With LDA, we obtain for a two-dimensional structure of VTeSe4 (C2/m, monoclinic) (4 layers) a WF of 5.6 eV.

Calculations on HfNiAuAl(10-10) surface (P-3m1, trigonal) (11.0 Å film) with r2SCAN+rVV10 yield a WF of 4.0 eV.

Calculations on LaPtGa2Al(100) surface (Imm2, orthorhombic) (8.5 Å film) with r²SCAN yield a WF of 3.9 eV.

With HSE06, we obtain for the (0001) surface of Sc6Sn2O (P-3m1) (5.1 Å film) a WF of 3.8 eV.

With LDA, we obtain for a two-dimensional structure of ZrSnS2Te2 (Pm, monoclinic) (1 layer) (remark: doubtful) a WF of 5.6 eV.

Calculations on the (100) surface of LaMnTiGe2 (I-4m2) (8.1 Å film) with r²SCAN (remark: doubtful) yield a WF of 3.9 eV.

Calculations on SrRuZnP(101) surface (P4/nmm, tetragonal) (11.1 Å film) with HSEsol+SOC yield a WF of 3.6 eV.

With HSEsol, we obtain for LaAu4AgGa2(11-20) surface (R-3m, rhombohedral) (8.9 Å film) a WF of 4.3 eV.